Computed values

formula & space group & case & method & ΔE$_{f}$ [eV] \\
\hline
rhombohedral Pb$_{2}$SSe & No. 166 & neutral native selenium interstitial, 28 atoms per supercell, pure elements as reference & PET-OMat-S (machine-learned potential) & 1.53 \\